At the r2SCAN meta-GGA level, pyrochlore Y2Ti2O7 (space group Fd-3m) shows an elongation of the equilibrium shape of 1, a flatness of the equilibrium shape of 1, a mean surface energy of the equilibrium shape of 1.31 J/m², a formation energy of a 5 nm particle of -3.524 eV per atom and a sphericity of the equilibrium shape of 0.94.
At the r2SCAN+D4 level, Bi4AuTe3 (bismuth gold telluride) (space group No. 166) shows an elongation of the equilibrium shape of 1, a flatness of the equilibrium shape of 3.19, a share of the equilibrium shape on its main form of face of 56 %, a mean surface energy of the equilibrium shape of 0.24 J/m² and a formation energy of a 5 nm particle of -0.072 eV per atom.
At the r2SCAN+rVV10 level, BiAsS3 (space group No. 62) shows an elongation of the equilibrium shape of 1.02, a flatness of the equilibrium shape of 1.09, a share of the equilibrium shape on its main form of face of 19 %, a mean surface energy of the equilibrium shape of 0.43 J/m², a formation energy of a 5 nm particle of -0.185 eV per atom and a sphericity of the equilibrium shape of 0.95.
According to r2SCAN meta-GGA, Ti2BiO (titanium bismuth oxide) (space group No. 71) has an elongation of the equilibrium shape of 1.34 and a share of the equilibrium shape on its main form of face of 83 %.
According to r2SCAN+rVV10, Hg4CdTe5 (space group I-4) has an elongation of the equilibrium shape of 1.16, a flatness of the equilibrium shape of 1, a share of the equilibrium shape on its main form of face of 55 %, a mean surface energy of the equilibrium shape of 0.27 J/m², a formation energy of a 5 nm particle of -0.151 eV per atom and a sphericity of the equilibrium shape of 0.91.
At the r2SCAN meta-GGA level, orthorhombic Y2W3O12 (space group Pbcn) shows an elongation of the equilibrium shape of 1.07, a flatness of the equilibrium shape of 1.35, a share of the equilibrium shape on its main form of face of 33 %, a mean surface energy of the equilibrium shape of 0.55 J/m², a formation energy of a 5 nm particle of -2.751 eV per atom and a sphericity of the equilibrium shape of 0.88.
According to r2SCAN meta-GGA, Sc13Ge16 (space group Cmcm) has an elongation of the equilibrium shape of 1.07, a flatness of the equilibrium shape of 1.1, a mean surface energy of the equilibrium shape of 1.09 J/m², a formation energy of a 5 nm particle of -0.608 eV per atom and a sphericity of the equilibrium shape of 0.86.
According to r2SCAN meta-GGA, Gd3BiO3 (gadolinium bismuth oxide) (space group No. 12) has an elongation of the equilibrium shape of 1.02, a flatness of the equilibrium shape of 1.15, a share of the equilibrium shape on its main form of face of 42 %, a mean surface energy of the equilibrium shape of 0.77 J/m², a formation energy of a 5 nm particle of -2.836 eV per atom and a sphericity of the equilibrium shape of 0.90.
According to r2SCAN+rVV10, GaTaW8Se3S15 (space group P-3m1) has an elongation of the equilibrium shape of 1, a flatness of the equilibrium shape of 7.8, a share of the equilibrium shape on its main form of face of 72 %, a mean surface energy of the equilibrium shape of 0.42 J/m², a formation energy of a 5 nm particle of -0.731 eV per atom and a sphericity of the equilibrium shape of 0.51.
At the r2SCAN meta-GGA level, W2N3 (ditungsten trinitride) (space group No. 8) shows an elongation of the equilibrium shape of 1.03, a flatness of the equilibrium shape of 1.17, a share of the equilibrium shape on its main form of face of 22 %, a mean surface energy of the equilibrium shape of 2.48 J/m², a formation energy of a 5 nm particle of -0.349 eV per atom and a sphericity of the equilibrium shape of 0.95.
At the r2SCAN+rVV10 level, NaIn7Sb7 (sodium indium antimonide) (space group No. 156) shows an elongation of the equilibrium shape of 1, a flatness of the equilibrium shape of 1.5, a share of the equilibrium shape on its main form of face of 55 %, a mean surface energy of the equilibrium shape of 0.44 J/m², a formation energy of a 5 nm particle of -0.090 eV per atom and a sphericity of the equilibrium shape of 0.82.
At the r2SCAN+rVV10 level, KNaSr3Ir8Si8 (space group No. 129) shows an elongation of the equilibrium shape of 1, a flatness of the equilibrium shape of 12.12, a share of the equilibrium shape on its main form of face of 87 %, a mean surface energy of the equilibrium shape of 0.34 J/m² and a sphericity of the equilibrium shape of 0.40.